First-principles data

C26H36Cd2N2S6 (P-1) | r2SCAN+rVV10 | hole mass (at 3° from [01−1]) 3.0 m_e